r2SCAN-D4//ωB97X-D3(BJ) gives the gas-phase dissociative electron attachment e⁻ + GaMe3(NCMe) → GaMe2(NCMe)⁻ (as loosely held pieces) + CH3 (NCMe: acetonitrile) (remark: not checked against measurements) a thermodynamic threshold energy at 0 K of 2.10 eV. rev-vdW-DF2 predicts that Ir(C2H5)(CO)3 on the Al/Ir-terminated (110) surface of IrAl (remark: this method missed its lab check) has a formation energy relative to Ir(s), CH4(g), H2O(g) and H2(g) of 4.88 eV.